Within r²SCAN+rVV10, Mo-substitutional Zr in freestanding ML 2H-MoSe2 is found to have a most stable charge with Fermi level in mid gap of -1 e.
Pd on Mo's site in free-standing monolayer 2H-MoTe2 was studied in dielectric-dependent range-separated hybrid r²SCAN, where its most stable charge with Fermi level in mid gap equals 0.00 e, its highest stable charge equals 1 e and its lowest stable charge equals -1 e.
Within HSE06, Cl_S in free-standing monolayer 2H-WS2 under 2% biaxial tensile strain is found to have a most stable charge with Fermi level in mid gap of 1 e, a highest stable charge of 1 e and a lowest stable charge of 0.00 e.
the tungsten vacancy in an isolated 2H-phase WSe2 monolayer stretched biaxially by 4% was studied in dielectric-dependent range-separated hybrid r²SCAN, where its most stable charge with Fermi level in mid gap equals 0.00 e, its highest stable charge equals 1 e and its lowest stable charge equals -1 e.
Within rev-vdW-DF2, the O adatom on freestanding monolayer buckled arsenene is found to have a most stable charge with Fermi level in mid gap of 0.00 e.
Within HSE06, S-substitutional P in freestanding ML 2H-MoS2 is found to have a most stable charge with Fermi level in mid gap of -1 e, a highest stable charge of 0.00 e and a lowest stable charge of -1 e.
Within rev-vdW-DF2, Se on the S sublattice in 2D Janus WSSe (2H, free-standing monolayer) is found to have a most stable charge with Fermi level in mid gap of 0.00 e.
Within HSE06, Ta_Zr defect in a free-standing 1T-ZrS2 monolayer (remark: a charge is only barely stable) is found to have a most stable charge with Fermi level in mid gap of 1 e, a highest stable charge of 1 e and a lowest stable charge of -1 e.
Within r²SCAN+rVV10, the S interstitial embedded within the layer of free-standing monolayer GaS is found to have a most stable charge with Fermi level in mid gap of 0.00 e.
free-standing InSe monolayer with P at the In site was studied in r²SCAN+rVV10, where its most stable charge with Fermi level in mid gap equals 0.00 e.
Within rev-vdW-DF2, adsorbed Cu atom (Cu_ad) on free-standing monolayer 1T-HfS2 is found to have a most stable charge with Fermi level in mid gap of 1 e.
Within rev-vdW-DF2, O_N in free-standing monolayer β-ZrNCl is found to have a most stable charge with Fermi level in mid gap of 1 e.